Crystal & Space group & Case & Functional & Remark & Result \\
\hline
loss of the cyclic CCHCHCHCH ligand from adsorbed Ir(cyclo-CCHCHCHCH) to the Ir(211) surface, leaving Ir* & - & - & harmonic transition-state theory on r2SCAN+rVV10//rev-vdW-DF2 & the same calculation in rev-vdW-DF2 missed its lab check on barriers & log10 of the forward rate constant in s⁻¹ (200 °C) -1.9; log10 of the forward rate constant in s⁻¹ (300 °C) 0.7; log10 of the forward rate constant in s⁻¹ (400 °C) 2.6; log10 of the backward rate constant in s⁻¹ (300 °C, per site at unit coverages) 1.9 \\
bare Co(0001) & - & C atom (bonded to 3 H and C) of intact adsorbed EtOH, coverage 1.19 per nm² & RPBE ΔSCF on r2SCAN+rVV10 geometries & not checked against measurements; the hole is probably overscreened in this small cell & core-level C 1s binding-energy shift (relative to C bonded to 3 H and C in gaseous EtOH, after adding the adsorbate-free surface's work function) -0.83 eV \\
tetragonal SrTiO3 & I4/mcm, #140 & titanium vacancy, charge -1, spin 1/2, about C1 symmetry, nucleus: O with 2 Ti at 1.86 to 2.06 Å and 3 Sr at 2.70 to 2.84 Å, 2.9 Å from the atom with the most spin & DFT-HSE06 & this charge is never the stable one; the state is in doubt; some of the distortion may be the host's own & net p spin on the atom (in its PAW sphere) 0.014 electrons \\
the gas-phase ion-pair formation e⁻ + tmeda → (CH3)2NCHCH2N(CH3)2⁺ + H⁻ + e⁻ & - & parent molecule: tetramethylethylenediamine & r2SCAN-D4//ωB97X-D3(BJ) & not checked against measurements & thermochemical threshold energy at 0 K 8.13 eV \\
the gas-phase dissociation SiH3Me → SiH2Me + H & - & - & r2SCAN-D4//ωB97X-D3(BJ) & not checked against measurements & bond dissociation energy at 0 K 3.74 eV \\
gaseous Al(CF3)2 & - & name: bis(trifluoromethyl)aluminium & r2SCAN-D4//ωB97X-D3(BJ) & not checked against measurements & vertical ionization energy 9.01 eV; adiabatic ionization energy (the cation is rearranged) 5.25 eV; vertical electron affinity 1.85 eV; adiabatic electron affinity 2.39 eV; anion vertical detachment energy 2.77 eV \\
the gas-phase dissociation LaCp⁻ → La + Cp⁻ & - & - & ωB97M-V//ωB97X-D3(BJ) & not checked against measurements; an atom's spin-orbit lowering may be too small & dissociation energy at 0 K 2.86 eV \\
bare (-111) surface of monoclinic ZrO2 & - & Si atom (in F3Si; bonded to 3 F, and to O of the surface) of reacted SiF4 (split into F3Si (on O and Zr) and F (on Zr)), coverage 0.75 per nm² & HSE06 ΔSCF on r2SCAN+rVV10 geometries & its lab check passed, but had no case like this; other products may be lower & core-level Si 2p3/2 binding energy (from the vacuum level of the adsorbate-free surface, calibrated to one measured line) 109.59 eV \\
adsorbed nickel cluster of 4 atoms on single-layer MoSe2 & - & lowest form found, unreacted with the surface & r2SCAN+rVV10 & this method missed its lab check; rests on an intact structure that is metastable against reacting with the surface & binding energy per atom against isolated adatoms (positive if bound) 0.09 eV; energy to detach one atom as an isolated adatom 0.24 eV; energy per atom relative to the bulk metal 1.92 eV; binding energy per atom against free atoms (positive if bound) 2.93 eV; energy to split into adsorbed clusters of 2 and 2 atoms 0.60 eV \\
bare Cu(111) versus β-Si3N4(0001) with 6.0 OH and 6.0 NH per nm² & - & initial uptake of bis(cyclopentadienyl)dimethylhafnium with no inhibitor, precursor at 10 Pa & transition-state theory on r2SCAN+rVV10 (no better than guessing on published processes) & this method missed its lab check on sticking probabilities; first steps on ideal surfaces, not a film's selectivity; the limits are for a further step that takes 1 s or no time; the slab has a lower form; this approach missed its lab check on selectivity; uptake on Cu(111) may be too high & lower limit of log10 of the uptake rate on Cu(111) over that on hydroxylated Si3N4 (150 °C) -4.3; lower limit of log10 of the uptake rate on Cu(111) over that on hydroxylated Si3N4 (250 °C) -4.8; lower limit of log10 of the uptake rate on Cu(111) over that on hydroxylated Si3N4 (350 °C) -4.1; upper limit of log10 of the uptake rate on Cu(111) over that on hydroxylated Si3N4 (150 °C) 0.4; upper limit of log10 of the uptake rate on Cu(111) over that on hydroxylated Si3N4 (250 °C) 0.3; upper limit of log10 of the uptake rate on Cu(111) over that on hydroxylated Si3N4 (350 °C) 0.2 \\
amorphous InGaZnO_x (In/Ga/Zn molar ratio 2/3/1) & - & Zn atom (bonded to 4 O; 3.79 Å from the defect) at interstitial H (charge -1; as H on metal; nearest metals Ga at 1.5 Å, Ga at 1.9 Å, Ga at 3.1 Å, Ga at 3.6 Å and In at 3.8 Å) & DFT-r2SCAN & such values missed their lab check; a learned potential made the glass; usually not the lowest form at this charge; includes a lasting rearrangement of the glass & quadrupole coupling C_Q of ⁶⁷Zn 12.0 MHz; field-gradient asymmetry η 0.46 \\
amorphous InGaZnO_x (In/Ga/Zn molar ratio 1/1/4) & - & O atom (bonded to 4 Zn; to 3 Zn without the defect; 3.00 Å from the defect) at interstitial H (charge -1; as H on metal; nearest metals Ga at 1.5 Å, In at 2.3 Å, Zn at 2.5 Å, Zn at 2.5 Å and Zn at 3.1 Å) & DFT-r2SCAN & not checked against measurements; a learned potential made the glass; usually not the lowest form at this charge; includes a lasting rearrangement of the glass; without the cell's charged background, about 0.2 eV higher per unit of positive charge; with the core hole its sign may differ & initial-state O 1s binding-energy shift (relative to its element's mean in the defect-free film) 0.06 eV; initial-state O 1s binding-energy shift (relative to the same atom without the defect) 0.33 eV \\
bare (001) surface of monoclinic HfO2 & - & F atom (bonded to Hf of the surface; accepting an H bond from O) of reacted HF (split into F (on Hf) and H (on O)), coverage 0.95 per nm² & PBEsol ΔSCF on r2SCAN+rVV10 geometries & not checked against measurements; the surface is metastable, as it has a lower form; other products may be lower & core-level F 1s binding-energy shift (relative to F bonded to H in gaseous HF) -3.82 eV \\
first intermediate in the aqueous cleavage of the Si-O bond of SiH2(OH)-OSiH3 (a cluster model of hydrogen silsesquioxane) by HF & - & 3 further explicit waters, etchant at 1 mol/L, associative path; at this point: adduct & ωB97M-V/SMD//B3LYP-D4 & - & Si-O Wiberg bond order (bond to the leaving group) 0.51; intrinsic atomic orbital charge on the central Si 1.41 e; intrinsic atomic orbital charge on the leaving O -1.02 e; Si-F Wiberg bond order (new bond) 0.45 \\
gas-phase reaction Hf(CH3)2Cp2 + SiH3OH → Hf(OSiH3)(CH3)2Cp + CpH & - & second reactant: a molecular model of a lone silanol, in its smallest model; surface modeled: silica & ωB97M-V//ωB97X-D3(BJ) & - & Eckart tunneling factor at the highest transition state (100 °C) 3; Eckart tunneling factor at the highest transition state (200 °C) 1.9; Eckart tunneling factor at the highest transition state (300 °C) 1.5; Eckart tunneling factor at the highest transition state (400 °C) 1.4 \\
zinc-blende SiC & - & aluminum replacing silicon, charge -1 & DFT-r2SCAN & - & displacement of Al from the lattice site 0.00 Å \\